Within rVV10, LaScH2I4 (C2/m) is found to have a volume per atom of 27.2 Å³/atom.
IrRhNi2Al4 (P4/mmm) was studied in PET-OMat-S (machine-learned potential), where its volume per atom equals 12.9 Å³/atom.